Formula & Case & Functional & Remark & lg θ$_{eq}$ for molecular adsorption at 250 °C, with no reactions considered \\
\hline
pristine (100) surface of TiN & tricarbonyl(trimethylenemethane)ruthenium adsorbed on a full inhibitor layer of iodoethane (bound by EtI → C2H5* + I*; 1.7 per nm²), 1.78 nm² surface unit cell, gas-phase pressure of 10 Pa & transition-state theory on r2SCAN+rVV10 & not checked against measurements; its electronic state is in doubt; with estimated vibrations & -1.5 \\
W(110), with half a layer of O in threefold hollows (2×1) & tricarbonyl(trimethylenemethane)ruthenium adsorbed on a full inhibitor layer of aniline (bound by aniline → C6H6N* + ½ H2; 3.5 per nm²), 1.70 nm² cell, gas at 10 Pa & transition-state theory on optB88-vdW//r2SCAN+rVV10 & not checked against measurements; with estimated vibrations & -9.2 \\
amorphous HfO$_{2}$ film surface with an areal OH density of 6.7/nm² & dicarbonyl(cyclopentadienyl)cobalt adsorbed, 1.19 nm² surface unit cell, gas-phase pressure of 10 Pa & transition-state theory on HSE06-D3(BJ)//r2SCAN+rVV10 & not checked against measurements; one patch of a glass that a learned potential made & -4.0 \\
bare ruthenium(0001) & bis(ethylcyclopentadienyl)ruthenium adsorbed on a full inhibitor layer of (tert-butyl)(dimethylamino)dimethylsilane (bound by SiMe2(tBu)(NMe2) → SiC8H20N* + ½ H2; 1.9 per nm²), 1.57 nm² surface unit cell, gas-phase pressure of 10 Pa & transition-state theory on rev-vdW-DF2//r2SCAN+rVV10 & not checked against measurements; with estimated vibrations & -8.0 \\